DFT results

SnGeSi₂O₈ (space group P1, No. 1) by SevenNet-0 (machine-learned potential) (remark: doubtful: the cell and its end members may not have kept one structure) -> E_mix (ref. GeSiO₄ and SnSiO₄, both P21) 0.302 meV atom⁻¹